With PET-OMAD-S (machine-learned potential), we obtain for Pb2Cd2SnS5 (space group #160) a min. optical phonon freq. at Γ (imag. as negative) of 38.97 cm^-1.
Calculations on W2SeTe3 (space group P3m1) (at 3 GPa) with PBE+D3(BJ) yield a min. optical phonon freq. at Γ (imag. as negative) of 35.22 cm^-1.